Calculated properties

a-InGaZnO4, hydroxyl's O at interstitial H (charge +1) | r2SCAN ΔSCF (remark: a learned potential made the glass; without the cell's charged background, about 0.2 eV higher per unit of positive charge; some sites aren't minima in HSE06; some sites include a lasting rearrangement of the glass) | chemical shift of the O 1s binding energy with respect to its average in the defect-free film, averaged over the 4 O atoms bound to 2 In and 1 Zn: 1.35 eV | mean O 1s core-level binding-energy shift over the 3 sites bonded to 3 In (relative to the O mean in the defect-free film): 1.58 eV | chemical shift of the O 1s binding energy with respect to its average in the defect-free film, averaged over the 8 O atoms bound to 1 In and 1 Ga: 1.21 eV | ΔE_B(O 1s) relative to the O average in the defect-free film (mean of the 8 sites coordinated to 1 In, 1 Ga and 1 Zn): 1.59 eV | chemical shift of the O 1s binding energy with respect to its average in the defect-free film, averaged over the 4 O atoms bound to 1 In and 1 Zn: 1.04 eV | chemical shift of the O 1s binding energy with respect to its average in the defect-free film, averaged over the 11 O atoms bound to 1 In and 2 Zn: 1.35 eV